r²SCAN+rVV10 run on La2OS2 [R-3m], neutral S vacancy finished: total magnetic moment change ΔM upon vacancy formation = 0.00 Bohr magnetons
r²SCAN run on Y8AgIn7O24 [P-1], (110) surface finished: surface energy per unit area = 1.22 J m⁻²